First-principles data

r2SCAN + spin-orbit coupling run on BaNi6P2 in P4/mmm, no. 123 finished: magnetocrystalline anisotropy K = -0.30 MJ/m³, MCA energy = -0.25 meV per magnetic atom
r2SCAN + spin-orbit coupling run on GdClF2 in Cmcm, no. 63 finished: magnetocrystalline anisotropy K = 0.098 MJ/m³, MCA energy = 0.040 meV per magnetic atom
r2SCAN + spin-orbit coupling run on Ca2CoIrN2 in Pmmm, no. 47 finished: magnetocrystalline anisotropy K = 0.71 MJ/m³, MCA energy = 0.42 meV per magnetic atom
r2SCAN + spin-orbit coupling run on V2MnRh3 in Cmmm, no. 65 finished: magnetocrystalline anisotropy K = 0.54 MJ/m³, MCA energy = 0.092 meV per magnetic atom
r2SCAN + spin-orbit coupling run on ungemachite (K3Na8Fe(NO3)2(SO4)6·6H2O) finished: magnetocrystalline anisotropy K = 0.00 MJ/m³, MCA energy = 0.0002 meV per magnetic atom
r2SCAN + spin-orbit coupling run on Ti3FeRh2Al3 in P-62m, no. 189 finished: magnetocrystalline anisotropy K = 0.017 MJ/m³, MCA energy = 0.014 meV per magnetic atom
r2SCAN + spin-orbit coupling run on LaMn12C6 in R-3m, no. 166 finished: magnetocrystalline anisotropy K = -0.76 MJ/m³, MCA energy = -0.081 meV per magnetic atom
r2SCAN + spin-orbit coupling run on CrPd5S in P4/mmm finished: magnetocrystalline anisotropy K = 1.03 MJ/m³, MCA energy = 0.68 meV per magnetic atom
r2SCAN + spin-orbit coupling run on Y2Co5Ni5 in Pmmm finished: magnetocrystalline anisotropy K = 0.38 MJ/m³, MCA energy = 0.039 meV per magnetic atom, anisotropy field = 1.3 T, magnetic hardness parameter κ = 0.95, theoretical maximum energy product = 106 kJ/m³
r2SCAN + spin-orbit coupling run on MnNiP in Pnma, no. 62 finished: magnetocrystalline anisotropy K = 0.0083 MJ/m³, MCA energy = 0.0019 meV per magnetic atom
r2SCAN + spin-orbit coupling run on ScV5Ru6 in Cmmm, no. 65 finished: magnetocrystalline anisotropy K = 0.057 MJ/m³, MCA energy = 0.030 meV per magnetic atom
r2SCAN + spin-orbit coupling run on ScTa2Mn9 in R-3m, no. 166 finished: magnetocrystalline anisotropy K = 1.43 MJ/m³, MCA energy = 0.18 meV per magnetic atom
r2SCAN + spin-orbit coupling run on Sc5NbCo6 in Immm finished: magnetocrystalline anisotropy K = 0.0082 MJ/m³, MCA energy = 0.0016 meV per magnetic atom
r2SCAN + spin-orbit coupling run on CrCo4Al5 in P4/mmm, no. 123 finished: magnetocrystalline anisotropy K = 0.0061 MJ/m³, MCA energy = 0.0009 meV per magnetic atom
r2SCAN + spin-orbit coupling run on CuMnTiS4 in Imma finished: magnetocrystalline anisotropy K = 0.036 MJ/m³, MCA energy = 0.028 meV per magnetic atom, anisotropy field = 0.24 T, magnetic hardness parameter κ = 0.57, theoretical maximum energy product = 28 kJ/m³
r2SCAN + spin-orbit coupling run on VFe3Si2 in P-3m1, no. 164 finished: magnetocrystalline anisotropy K = 0.017 MJ/m³, MCA energy = 0.0034 meV per magnetic atom
r2SCAN + spin-orbit coupling run on Ni4TiS4 in I-42m, no. 121 finished: magnetocrystalline anisotropy K = 0.31 MJ/m³, MCA energy = 0.067 meV per magnetic atom
r2SCAN + spin-orbit coupling run on YCr(PO4)2 in P-3m1, no. 164 finished: magnetocrystalline anisotropy K = 0.018 MJ/m³, MCA energy = 0.016 meV per magnetic atom
r2SCAN + spin-orbit coupling run on Cr3GeN in P-421m, no. 113 finished: magnetocrystalline anisotropy K = 0.17 MJ/m³, MCA energy = 0.023 meV per magnetic atom
r2SCAN + spin-orbit coupling run on Ti4CrCo3 in P4/mmm finished: magnetocrystalline anisotropy K = -0.090 MJ/m³, MCA energy = -0.015 meV per magnetic atom
r2SCAN + spin-orbit coupling run on Ti5NbCo4 in P4/mmm finished: magnetocrystalline anisotropy K = -0.019 MJ/m³, MCA energy = -0.0041 meV per magnetic atom
r2SCAN + spin-orbit coupling run on LaCoNiGe2 in I-4m2 finished: magnetocrystalline anisotropy K = -0.40 MJ/m³, MCA energy = -0.22 meV per magnetic atom
r2SCAN + spin-orbit coupling run on MoPt9Sn2 in P4/mmm, no. 123 finished: magnetocrystalline anisotropy K = -0.26 MJ/m³, MCA energy = -0.31 meV per magnetic atom
r2SCAN + spin-orbit coupling run on Fe2AlSi in P4/mmm finished: magnetocrystalline anisotropy K = -0.013 MJ/m³, MCA energy = -0.0017 meV per magnetic atom
r2SCAN + spin-orbit coupling run on FeIr2 in C2/m, no. 12 finished: magnetocrystalline anisotropy K = 0.99 MJ/m³, MCA energy = 0.25 meV per magnetic atom
r2SCAN + spin-orbit coupling run on MgNiPd14 in Amm2, no. 38 finished: magnetocrystalline anisotropy K = 0.14 MJ/m³, MCA energy = 0.21 meV per magnetic atom, anisotropy field = 1.4 T, magnetic hardness parameter κ = 1.70, theoretical maximum energy product = 13 kJ/m³
r2SCAN + spin-orbit coupling run on Sc4FeCo in P4/mmm finished: magnetocrystalline anisotropy K = -0.030 MJ/m³, MCA energy = -0.011 meV per magnetic atom
r2SCAN + spin-orbit coupling run on HfCo2Ga5 in I4/mmm, no. 139 finished: magnetocrystalline anisotropy K = -0.18 MJ/m³, MCA energy = -0.064 meV per magnetic atom
r2SCAN + spin-orbit coupling run on Fe2As in P4/nmm finished: magnetocrystalline anisotropy K = -1.13 MJ/m³, MCA energy = -0.15 meV per magnetic atom
r2SCAN + spin-orbit coupling run on Ti3MnFe4 in P4/mmm, no. 123 finished: magnetocrystalline anisotropy K = 0.92 MJ/m³, MCA energy = 0.12 meV per magnetic atom, anisotropy field = 2.6 T, magnetic hardness parameter κ = 1.23, theoretical maximum energy product = 151 kJ/m³
r2SCAN + spin-orbit coupling run on MnPt2Zn2 in Cmmm, no. 65 finished: magnetocrystalline anisotropy K = 0.79 MJ/m³, MCA energy = 0.36 meV per magnetic atom
r2SCAN + spin-orbit coupling run on Zr5Fe4Co in P4/mmm finished: magnetocrystalline anisotropy K = 0.099 MJ/m³, MCA energy = 0.020 meV per magnetic atom